Simulation summary

Calculations on the (211) surface plane of Mn3Co4Al (space group #139) with DFT-r2SCAN yield a work function of 4.04 eV.

Calculations on the (101) surface plane of MnCoP (space group #62) with DFT-r2SCAN yield a work function of 4.15 eV.

With DFT-r2SCAN, we obtain for the (10-14) surface plane of ScWC2 (space group #166) a work function of 3.75 eV.

Calculations on the (10-10) surface plane of Mg3Zr2Bi3 (space group #193) with r²SCAN+rVV10 yield a work function of 3.52 eV.

Calculations on the (310) surface plane of HfZr2Si (space group #86) with DFT-r2SCAN yield a work function of 3.45 eV.

With DFT-r2SCAN, we obtain for the (101) surface plane of NiPd3 (space group #123) a work function of 4.77 eV.

With DFT-r2SCAN, we obtain for the (112) surface of TiSi (space group I41/amd) a work function of 4.45 eV.

Calculations on the (11-1) surface plane of ErNi2B2 (space group #15) (NM calculation) with DFT-r2SCAN yield a work function of 2.86 eV.